* Zr2Tc (space group Cmcm), (001) surface: r2SCAN meta-GGA electron work function 4.08 eV
* Pr1 Pt2 Zn4 (space group #136), (100) surface: r2SCAN meta-GGA electron work function 3.19 eV
* Nb2B (space group I4/mcm), (211) surface: r2SCAN meta-GGA electron work function 4.32 eV
* Nb1 Rh3 Ta2 (space group #51), (304) surface: r2SCAN meta-GGA electron work function 4.51 eV
* Ba2 Ir1 O4 (space group #139), (001) surface: r2SCAN meta-GGA electron work function 1.92 eV
* Nb5 Te4 (space group #87), (110) surface: r2SCAN+rVV10 electron work function 3.90 eV
* Cu1 Ge1 Zr1 (space group #62), (101) surface: DFT (PBEsol) electron work function 4.49 eV
* Au1 La3 O1 (space group #62), (001) surface: r2SCAN meta-GGA electron work function 2.39 eV
* rock-salt yttrium monobismuthide, (100) surface: r2SCAN meta-GGA electron work function 3.95 eV
* Sb1 Sc2 Se1 (space group #59), (001) surface: r2SCAN+rVV10 electron work function 3.69 eV
* Al1 Ti2 (space group #140), (111) surface: r2SCAN meta-GGA electron work function 3.63 eV
* calcium ruthenium trioxide (space group #62), (100) surface: r2SCAN meta-GGA electron work function 4.50 eV
* Nb7 Rh6 (space group #166), (01-15) surface: r2SCAN meta-GGA electron work function 4.25 eV
* N3 Sc2 Ti1 (space group #71), (001) surface: r2SCAN meta-GGA electron work function 2.37 eV
* Nb2 Ti1 (space group #12), (31-1) surface: r2SCAN meta-GGA electron work function 4.59 eV
* NbAs (space group I41md), (110) surface: r2SCAN meta-GGA electron work function 3.97 eV